HSE06 on r2SCAN geometries run on low-density amorphous InGaZnO4 (5.53 g/cm³), O atom (bonded to 1 In, 1 Ga and 2 Zn; 3.22 Å from the defect) at an O vacancy (charge 0; the missing O was bonded to 2 In and 1 Ga; nearest metals In at 1.5 Å, In at 2.0 Å, Ga at 2.9 Å, Ga at 3.2 Å and In at 3.2 Å) (remark: such values missed their lab check; a learned potential made the glass) finished: quadrupole coupling C_Q of ¹⁷O = -2.92 MHz